Simulation summary

Calculations on Ga on Si's site in 4H-SiC [P63mc] (on the 2b site with 4 C neighbours at a mean 1.89 Å) with r2SCAN with HSE06 band edges (remark: a further charge may be stable; this method missed its lab check) yield a highest stable defect charge state of 0.00 e and a lowest thermodynamically stable charge state of -1 e.

With r2SCAN+rVV10, we obtain for the etch step (*Si)2SiF2 + HF(g) → (*Si)SiF3 + *SiH (HF breaking the Si-Si back bond; once the site has reacted with 1 F2) on Si0.5Ge0.5(100)-(2×1), with one F on each dimer atom (at the Si that starts bonded to F at 1.59, F at 1.59, Si at 2.33 and Si at 2.34 Å, whose 2.34 Å bond breaks, 1.22 nm² cell) (remark: one random arrangement of the alloy) a change in zero-point energy from the adsorbed reactant to the transition state of -0.11 eV, a change in zero-point energy from the separated reactants to the transition state of -0.04 eV, a zero-point vibrational energy (ZPVE) correction to the pre-reaction adsorption energy of 0.07 eV and a ZPE correction to ΔE_rxn (product relative to separated reactants) of 0.04 eV.

With TASK on r2SCAN+rVV10 geometries, we obtain for a short-circuited W(110)/wurtzite Al0.75Sc0.25N(0001)/W(110) capacitor (t = 8 cation layers, ordered zigzag chains of minority cations, bcc W strained to film, monodomain, abrupt interfaces) (remark: not checked against measurements; the electrode is strained by up to 6.7%) an out-of-plane electric field Ez inside the film (negative if antiparallel to P) of 5.4 MV/cm.

Calculations on hydrogen atoms randomly occupying carbon lattice sites in titanium carbide TiC [Fm-3m] (concentration 24% on the carbon sublattice, 12.0 per 100 sites overall) with PBEsol yield a g(EF), electronic density of states per atom at the Fermi level of 0.35 states/(eV atom).

With rev-vdW-DF2, we obtain for Ru(CH2C(CH)CH2) adsorbed on Ru(10-15) (remark: this method missed its lab check) a formation energy (reference species: Ru(s), CH4(g), H2(g)) of 2.83 eV.

Calculations on interstitial H near the interface of SiO2 on Si(110) (7.7 Å into the Si from interface 1, bonded to 2 Si at charge +1, bonded to 1 Si at charge -1) with r²SCAN (remark: one site in one model; the same calculation in HSE06 missed its lab check) yield a thermodynamic transition level ε(+1/-1) relative to the Si valence band maximum of 0.57 eV.

Calculations on the gas-phase dissociative ionization e⁻ + GeMeF2 → GeMeF⁺ + F + 2 e⁻ with B2GP-PLYP-D3(BJ)//ωB97X-D3(BJ) (remark: not checked against measurements) yield an Eth (thermochemical, 0 K) of 12.86 eV.

With a collision-limit estimate on ωB97M(2)//PBE0-D3(BJ), we obtain for the gas-phase reaction Ga(NiPr2)3 → Ga(NiPr2)2 + NiPr2 (remark: not checked against measurements) a log10 of an upper bound on the high-pressure rate constant in s⁻¹ at 200 °C of -10.6, a log10 of an upper bound on the high-pressure rate constant in s⁻¹ at 300 °C of -4.9 and a log10 of an upper bound on the high-pressure rate constant in s⁻¹ at 400 °C of -1.0.

With LAK + a wind-force scattering model, we obtain for the jump of one solute Si atom into a neighboring Nb vacancy in Nb [Im-3m] (2.86 Å jump with fractional vector 0.5, 0.5, 0.5) (remark: the same calculation in r2SCAN missed its lab check; its sign is often wrong in transition metals) a K (= Z*w·ρ, j ∥ jump direction, negative along the electron flow) of 73 micro-ohm cm.

Calculations on ZrO2:Sr (Pca2₁, 3.12% cation-site substitution, 1.56% of O sites vacant for charge balance) (one Zr31SrO63 quasi-random supercell as a single-domain (001) film, equibiaxial strain of -3%, Voigt axes set with 1 on the long axis and 3 on the polarization vector counted from the fluorite structure) with LDA (remark: not checked against measurements; functionals disagree widely) yield a d33,f (clamped film, out-of-plane) of -2.65 pm/V.

With B2GP-PLYP-D3(BJ)//ωB97X-D3(BJ), we obtain for dissociative electron capture by gaseous NiClBr to give NiCl⁻ and atomic bromine (remark: not checked against measurements; a ground state's spin is unsure) an Eth (thermochemical, 0 K) of 2.06 eV.

With RPBE on rescaled r2SCAN geometries, we obtain for an additional Cl atom in a-Ti37Al27C36 (in one cell, at the highest saddle of the easiest endless path, with nearby atoms Al 2.22, Al 2.26, Ti 2.35, Al 2.54 Å away, without zero-point energy) (remark: not checked against measurements; a site's energy may be too low, if the glass itself settled; a most stable site has a host atom moved to another place, and a lower one may have been missed; for H in metallic glasses such barriers are mostly above the measured ones; a learned potential made the glass) a diffusion activation energy of 2.23 eV.

With HSE06 on r2SCAN geometries, we obtain for β-Ga2O3 (C2/m) with Ce on 4.17% of the Ga sites (1.6×10²¹ cm⁻³) (periodic array of neutral dopants, site beside 6 O, at the undoped r2SCAN lattice, site symmetry m, no spin-orbit coupling) (remark: not checked against measurements) a calculated mean energy of the second-lowest majority-spin impurity band in the gap (above the valence band edge) of 3.74 eV, a calculated bottom of the second-lowest majority-spin impurity band in the gap (above the valence band edge) of 3.73 eV, a calculated top of the second-lowest majority-spin impurity band in the gap (above the valence band edge) of 3.74 eV, a filling of the second-lowest majority-spin impurity band in the gap of 100 %, a share on Ce of the second-lowest majority-spin impurity band in the gap of 99 % and a projection of the second-lowest majority-spin in-gap impurity band onto the atoms adjacent to Ce of 0.0 %.

With r2SCAN ΔSCF, we obtain for an O atom (neighbours Ga at 1.83 Å (which has 4 O), Zn at 1.90 Å (4 O), In at 2.17 Å (5 O)) in InGaZnO4 with an amorphous structure (quenched structure 4, no defects) (remark: not checked against measurements; a learned potential made the glass) a ΔEB(O 1s) with respect to the pristine-film O average of 0.22 eV.

Calculations on a pair of neutral Zr and In atoms in vacuum (zero of energy at infinitely separated atoms, lowest electronic state obtained) with scalar-relativistic Hartree-Fock (remark: not checked against measurements) yield a potential energy of interaction with the atoms 0.7 Å apart of 981.8 eV, a potential energy of interaction with the atoms 0.8 Å apart of 584.3 eV, a potential energy of interaction with the atoms 0.9 Å apart of 357.8 eV, a potential energy of interaction with the atoms 1 Å apart of 228.3 eV, a potential energy of interaction with the atoms 1.1 Å apart of 150.9 eV and a potential energy of interaction with the atoms 1.2 Å apart of 102.2 eV.

With HSE06 ΔSCF on r2SCAN+rVV10 geometries, we obtain for an F atom (bonded to Si of the surface) of reacted WF6 (split into CH3F5W (with CH3 from the slab, with no bond to the surface) and F (on Si)) on α-cristobalite SiO2(101) with 4.9 Si-CH3 per nm² (coverage 0.61 per nm²) (remark: its lab check passed, but had no case like this; other products may be lower) a F 1s BE (vs. E_vac of the adsorbate-free surface, one-point calibration to experiment) of 691.66 eV.

Calculations on an O atom (bonded to 1 In and 2 Ga; 3.01 Å from the defect) at an O vacancy holding one H (charge +1; as H on metal; the missing O was bonded to 3 In and 1 Ga; nearest metals Ga at 1.9 Å, In at 2.2 Å, In at 2.5 Å, In at 2.8 Å and In at 3.2 Å) in a-InGaO (In:Ga = 1:1) with r²SCAN (remark: such values missed their lab check; a learned potential made the glass) yield an electric quadrupole coupling constant C_Q of the O-17 nucleus of 5.22 MHz and an EFG tensor asymmetry of 0.72.

Calculations on a Ti-on-Y substitution (Ti_Y) in rhombohedral YOF with DD-RSH-CAM (remark: less sure for a partly filled d or f shell; the host's gap may be too wide; this method missed its lab check) yield an E(0/+) - E_VBM of 4.97 eV, an E_CBM - E(0/+) of 3.56 eV, an E(−/0) - E_VBM of 6.18 eV and an E_CBM - E(−/0) of 2.34 eV.

Calculations on the gas-phase reaction Al(N(CH3)2)2(CH3) → AlH(N(CH3)2)(CH3) + CH3NCH2 with optB88-vdW//PBE0-D3(BJ) (remark: the same calculation in ωB97M-V missed its lab check) yield a ΔrH(298 K) of 154.9 kJ mol⁻¹.

Calculations on the reaction SiH2Cl2(g) → SiHCl2* + H* (dissociative adsorption) at the two atoms of one dimer (bare Si and bare Si) on 2×1-reconstructed Si(001), otherwise Cl-terminated (slab model with a 2.36 nm² lateral cell) with transition-state theory on RPBE//r2SCAN+rVV10 (remark: r2SCAN+rVV10 missed its lab check on barriers) yield a lg(r/s⁻¹) per free surface site, gas → TS, 1 Torr, 400 °C of -3.5, a lg(r/s⁻¹) per free surface site, gas → TS, 1 Torr, 600 °C of -2.4, a lg(r/s⁻¹) per free surface site, gas → TS, 1 Torr, 800 °C of -1.6 and a lg(r/s⁻¹) per free surface site, gas → TS, 1 Torr, 1000 °C of -1.1.

Calculations on the CH3N(CH)CH2/Ir(111) adsorption system with rev-vdW-DF2 yield a net QTAIM charge on the adsorbate of -0.23 e, a work-function difference between the surface with and without the adsorbate, one adsorbate per 1.03 nm² of -1.05 eV and an upper end of the adsorbate's harmonic vibrational spectrum of 3041 cm-1.

With a collision-limit estimate on ωB97M(2)//PBE0-D3(BJ), we obtain for the gas-phase reaction HfCl3(NHEt) → HfCl3 + NHEt (remark: not checked against measurements) a log10 of an upper bound on the high-pressure rate constant in s⁻¹ at 200 °C of -28.7, a log10 of an upper bound on the high-pressure rate constant in s⁻¹ at 300 °C of -20.4 and a log10 of an upper bound on the high-pressure rate constant in s⁻¹ at 400 °C of -14.6.

Calculations on dissociation of adsorbed HBr into Br* and H* on Mo(110) at a Br precoverage of 3.6 nm⁻² (slab area 1.12 × 10⁻¹⁴ cm² per cell) with r2SCAN+rVV10//rev-vdW-DF2 (remark: the same calculation in rev-vdW-DF2 missed its lab check on clean surfaces' barriers; the saddle is mainly another motion than the bond's breaking; the clean surface's value is doubtful) yield a change in transition-state energy from the clean surface, with both energies relative to the gas of -0.09 eV.

Calculations on Y3In5 intermetallic [Cmcm] (crystal structure from r2SCAN, cell edges b, a, c in order of increasing length) with PBEsol yield a ballistic-limit conductance per cross-sectional area, current crossing the (001) plane of 0.341 ×10¹⁵ S/m², a ballistic-limit conductance per cross-sectional area, current crossing the (100) plane of 0.350 ×10¹⁵ S/m², a ballistic-limit conductance per cross-sectional area, current crossing the (010) plane of 0.265 ×10¹⁵ S/m², a ballistic-limit conductance per cross-sectional area, current crossing the (110) plane of 0.305 ×10¹⁵ S/m², a ballistic-limit conductance per cross-sectional area, current crossing the (101) plane of 0.336 ×10¹⁵ S/m² and a ballistic-limit conductance per cross-sectional area, current crossing the (011) plane of 0.306 ×10¹⁵ S/m².